First-principles data

compound, space group, functional, formation energy [eV/atom]
Co6Fe8Tb2Tl3, "R-3m, no. 166", GGA-PBE, 0.29